Simulation summary

Q: What does ωB97M-V//ωB97X-D3(BJ) give for HN3⁺ → N2⁺ + NH (gas phase) (parent molecule: hydrazoic acid) (remark: not checked against measurements; unsure, as CCSD(T) disagrees)?
A: The dissociation energy D_0 is 5.98 eV.

Task: estimate the HSE06+rVV10 on r2SCAN+rVV10 geometries result for lone gold adatom on suspended monolayer 1H-WS2 with a tungsten monovacancy (remark: not checked against measurements; may not be converged; leaving the opening costs more).
Answer: barrier to cross the sheet from its landing position 0.17 eV

Task: estimate the GGA-PBEsol result for a single Ru adatom on unpassivated W-terminated WC(0001) (unreacted with the surface) (remark: the same calculation in r2SCAN+rVV10 missed its lab check).
Answer: −E_ads, relative to the free atom (positive for stable adsorption) 7.02 eV

Task: estimate the LDA result for t-phase (P42/nmc) ZrO2 with an uncompensated O-vacancy concentration of 1.56% of O sites (clamped to the polar phase's (111) plane at -2% biaxial strain, in its own lowest orientation, Zr32O63 cell) (remark: not checked against measurements).
Answer: orientationally averaged ε∞ 5.88

Task: estimate the HSE06 ΔSCF on r2SCAN+rVV10 geometries result for a surface Mg atom (bonded to 5 O, and to O of the adsorbate; 1.1 Å below the adsorbate-free surface's top heavy atom; one of 3 alike) beside the adsorbed product of the step OH* + CF3COOH → O2CCF3* + H2O on hydroxylated MgO(111), with 13.1 bridging OH per nm² (coverage 1.09 per nm²) (remark: its lab check passed, but had no case like this; the product may have lower forms).
Answer: Mg 2p3/2 binding energy shift relative to the substrate peak 0.43 eV

Task: estimate the r²SCAN result for an O atom (bonded to 1 In, 1 Ga and 2 Zn; 3.01 Å from the defect) at an O vacancy (charge 0; the missing O was bonded to 1 In and 2 Ga; nearest metals Ga at 1.6 Å, Ga at 1.8 Å, In at 2.3 Å, Zn at 2.9 Å and Zn at 3.0 Å) in amorphous-phase InGaZnO4 (remark: not checked against measurements; a learned potential made the glass; with the core hole its sign may differ).
Answer: initial-state oxygen 1s core-electron binding energy minus its mean value in the film without defects 0.33 eV and initial-state O 1s core-level shift (CLS) from the same atom's binding energy in the pristine structure -0.05 eV

Task: estimate the PBE0-D3(BJ)//ωB97X-D3(BJ) result for the gas-phase ion-pair formation e⁻ + SnCl2(NEt2) → SnCl2⁻ + NEt2⁺ (rearranged) + e⁻ (remark: not checked against measurements).
Answer: 0 K thermochemical limit for the reaction 4.62 eV

Q: What does r²SCAN give for (111) cleavage through a layer of interstitial F in Cu (Fm-3m) (4.52 F per nm² or 1 per 4 primitive cells of the plane, neutral cell, cut between atomic planes 2.06 Å apart)?
A: The unrelaxed cleavage energy at full separation is 1.230 J m-2.

Task: estimate the PBEsol + Kubo-Greenwood result for randomly placed C atoms on N sites in HfN (Fm-3m) (5.8 per 100 lattice sites, or 12% of the N sites, atoms at rest, averaged over directions) (remark: not checked against measurements).
Answer: residual electrical resistivity 3.4 μΩ-cm and ρ_res/c (c = defect concentration) 0.59 μΩ cm per % of sites

Task: estimate the rev-vdW-DF2 result for AlCl2(ads) on Ru(0001) (remark: some starts fell apart, so it may be short-lived).
Answer: nearest surface Ru distance from adsorbate Al 2.54 angstrom, nearest surface Ru distance from adsorbate Cl 2.49 angstrom and length of the longest Al-Cl bond within the adsorbed species 2.29 angstrom

Q: What does r2SCAN-D4/SMD//B3LYP-D4 give for Si(CH3)2(OH)–OSiH3 + F⁻(aq) (Si–O cleavage, low-k OSG cluster model) (3 further explicit waters, etchant at 1 mol/L, associative path) (remark: this method missed its lab check)?
A: The Gibbs free energy of the reactant complex relative to the separated reactants at 25 °C is 20.9 kJ mol⁻¹, the Gibbs free energy of the first transition state (Si-F bond formation) relative to the separated reactants at 25 °C is 66.0 kJ mol⁻¹, the free energy ΔG of the reaction intermediate referenced to infinitely separated reactants (adduct, 25 °C) is 61.4 kJ mol⁻¹, the G(TS2) − G(separated reactants) for the Si–O bond-breaking step at 25 °C is 73.0 kJ mol⁻¹ and the G(product complex) − G(separated reactants) at 25 °C is 26.8 kJ mol⁻¹.

Task: estimate the rev-vdW-DF2 result for MoHOF3(ads) on Mo(110) (remark: some starts fell apart, so it may be short-lived).
Answer: shortest bond from adsorbate Mo to surface Mo 2.51 angstrom, nearest surface Mo distance from adsorbate F 2.12 angstrom, nearest surface Mo distance from adsorbate H 1.93 angstrom, nearest surface Mo distance from adsorbate O 2.07 angstrom, length of the longest Mo-F bond within the adsorbed species 2.11 angstrom and Mo–H bond distance in the adsorbate 1.85 angstrom

Task: estimate the r²SCAN result for wurtzite Al0.75Sc0.25N doped with O (6.25% of anion sites), charge-compensated by cation vacancies (2.08% of cation sites) ((0001) film at +1% biaxial strain, one quasi-random Al35Sc12N45O3 cell, single domain) (remark: the same calculation in r2SCAN+rVV10 missed its lab check).
Answer: piezoelectric strain coefficient d33,f of a clamped thin film, normal to the film plane 9.68 pm/V

Q: What does rev-vdW-DF2 give for AlCl2(ads) on Ni(111) (remark: some starts fell apart, so it may be short-lived)?
A: The nearest surface Ni distance from adsorbate Al is 2.36 angstrom, the nearest surface Ni distance from adsorbate Cl is 2.35 angstrom and the length of the longest Al-Cl bond within the adsorbed species is 2.26 angstrom.

Q: What does r2SCAN+rVV10 give for P21/c ZrO2 co-doped with 12.5% V on the cation sublattice and 6.25% N on the anion sublattice (stress-free, one quasi-random Zr28V4O60N4 cell) (remark: not checked against measurements)?
A: The min(apc, bpc, cpc) is 5.117 angstrom, the intermediate edge length of the pseudocubic cell is 5.143 angstrom and the longest edge of the pseudocubic cell is 5.358 angstrom.

Q: What does RPBE//rev-vdW-DF2 give for the reaction SiClF3* → SiF3* + Cl* on Si-terminated NbSi2(10-12)?
A: The transition-state level on the energy profile, with the gas-phase reactant as zero is 0.83 eV.

Task: estimate the scalar-relativistic r2SCAN result for an isolated pair of neutral Mg and Ca atoms (lowest electronic state found, spin-unrestricted).
Answer: difference between the numbers of majority- and minority-spin electrons at 0.45 Å 2, difference between the numbers of majority- and minority-spin electrons at 0.5 Å 2, difference between the numbers of majority- and minority-spin electrons at 0.6 Å 2, difference between the numbers of majority- and minority-spin electrons at 0.7 Å 2, difference between the numbers of majority- and minority-spin electrons at 1.1 Å 2 and difference between the numbers of majority- and minority-spin electrons at 1.2 Å 2

Task: estimate the CCSD(T)//ωB97X-D3(BJ) result for the gas-phase dissociative electron attachment e⁻ + PH(iPr) → P(iPr) + H⁻ (remark: not checked against measurements).
Answer: 0 K thermochemical limit for the reaction 2.48 eV

Q: What does PBEsol on HSE06 geometries give for B on Si's site next to F on O's site in alpha-quartz SiO2 (P3221) (charge -1, spin 1/2, about C1 symmetry, nucleus: F with 1 B at 1.48 Å, part of the defect, 2.1 Å from the atom with the most spin) (remark: this charge is never the stable one)?
A: The Voronoi spin population of the atom is 0.109 electrons.

Q: What does CCSD(T)//ωB97X-D3(BJ) give for the gas-phase dissociative electron attachment e⁻ + CrO2F → CrO2 + F⁻ (remark: not checked against measurements; some of this molecule's thresholds have a large triples correction; spin-contaminated)?
A: The 0 K thermochemical limit for the reaction is 1.69 eV.

Task: estimate the CCSD(T)//ωB97X-D3(BJ) result for the dipolar dissociation (DD) channel e⁻ + IrFCl → F⁻ + [IrCl]⁺ + e⁻ (gas phase) (remark: not checked against measurements).
Answer: 0 K thermochemical limit for the reaction 10.37 eV

Q: What does HSE06 on r2SCAN+rVV10 geometries give for chlorine-doped 2H-MoSe2 (P63/mmc) at a doping concentration of 2.0×10²¹ cm⁻³ (6.25% of Se sites) (bulk layered crystal, periodic array of neutral dopants, at the undoped r2SCAN+rVV10 lattice, no spin-orbit coupling) (remark: not checked against measurements; its carriers are neither clearly free nor bound)?
A: The net magnetic moment per dopant is 0.99 Bohr magnetons, the site-projected magnetic moment of Cl is 0.04 Bohr magnetons and the spin magnetic moment on the atoms coordinating Cl is 1.31 Bohr magnetons.

Q: What does ωB97X-D3(BJ) give for gaseous SiHCl2?
A: The molecular dipole moment is 1.08 D.

Task: estimate the r2SCAN on HSE06 geometries result for the O vacancy neighboring an Al dopant on a Ti site in rutile (O2Ti) (charge 0, spin 1/2, about C1 symmetry, nucleus: Ti with 6 O at 1.91 to 2.01 Å, 3.54 Å from the atom with the most spin) (remark: not checked against measurements).
Answer: ⁴⁷Ti quadrupolar coupling constant 14.1 MHz

Task: estimate the GGA-PBEsol result for Pca2_1 HfO2:(La,Al) with 3.12% La and 3.12% Al on the cation sublattice and 1.56% charge-compensating V_O on the O sublattice (stress-free, one quasi-random Hf30LaAlO63 cell, uniform polarization reversal with the polar and spacer layers swapping roles) (remark: not checked against measurements; another path to the same state is lower).
Answer: switching barrier Eb 79.4 meV per formula unit

Q: What does DD-PBE0 on HSE06 geometries give for the C vacancy neighboring a P dopant on a C site in 4H-CSi (P63mc) (4H polytype, charge 0, spin 1/2, on the hexagonal site of C and the quasi-cubic site of C, about Cs symmetry, nucleus: Si with 2 C at 1.95 Å, 1 P at 2.26 Å and 1 Si at 2.37 Å, 2.83 Å from the atom with the most spin) (remark: this charge is never the stable one)?
A: The Voronoi spin population of the atom is 0.113 electrons.

Task: estimate the B3LYP-D4/C-PCM with no outer waters result for [Ga(C3H3O4)(H2O)5]²⁺ in aqueous solution (octahedral, singlet, ligand bound by 1 carboxyl O, protonated at carboxyl O; ligand, in any protonation state: malonate).
Answer: oxygen–hydrogen bond length for the most positive hydrogen 0.974 angstrom, ZPE 509.4 kJ mol⁻¹ and CN of Ga 6

Task: estimate the HSE06 ΔSCF on r2SCAN+rVV10 geometries result for a surface O atom (bonded to 2 Ti and 2 Sr; level with the surface's top heavy atom; one of 16 alike) of bare tetragonal SrTiO3(001), TiO2-ended (remark: its lab check passed, but had no case like this; the real surface's full reconstruction is left out).
Answer: O 1s binding energy (referenced to the vacuum level, calibrated to one measured line) 533.81 eV and O 1s binding energy shift relative to the substrate peak -0.29 eV

Q: What does rev-vdW-DF2//r2SCAN+rVV10 give for the reaction O-H* + SiH(NMe2)3 → O-SiH(NMe2)2* + HNMe2 (first ligand exchange) on hydroxylated α-Al2O3(0001) surface (15.3 bridging OH nm⁻²) (1.37 nm² cell) (remark: not checked against measurements)?
A: The energy change on going from the separated reactants to the separated products is -0.81 eV, the energy of the adsorbed products relative to the separated reactants, before desorption is -0.97 eV and the desorption energy of the gaseous product is 0.16 eV.

Task: estimate the r2SCAN+rVV10//rev-vdW-DF2 result for SiHBr3* decomposition to SiHBr2* + Br* on the Si termination of C49-TiSi2(021) in the a < c < b cell setting (remark: not checked against measurements).
Answer: ΔE_rxn (species adsorbed separately) -1.55 eV

Task: estimate the binary-encounter-Bethe (BEB) theory on Hartree-Fock orbitals with an ωB97M-V threshold result for gaseous MoCl2(OEt) (name: dichloro(ethoxo)molybdenum) (remark: not checked against measurements; Hartree-Fock's electronic state may differ from DFT's).
Answer: maximum total electron ionization cross section σ_max 16.7 Å² and electron energy at the ionization cross section maximum 78 eV

Task: estimate the r2SCAN+rVV10 result for an unsupported 8-cation-layer (011) slab cleaved from ferroelectric o-ZrO2 (Pca21) (polar axis c, with 1 × (O replaced by N on the positive face and O replaced by F on the negative face) per 38 Å² cell) (remark: not checked against measurements).
Answer: surface energy (mean of both faces, relative to the crystal and free HF and NH3 and H2O at 0 K) 2.0 J m-2, energy relative to the bulk monoclinic (P21/c) phase and free HF and NH3 and H2O at 0 K 611.2 meV per cation, bulk energy of the parent phase with respect to monoclinic P21/c bulk 34.8 meV per cation and vacuum-level shift on going from the negatively to the positively polarised face -0.03 eV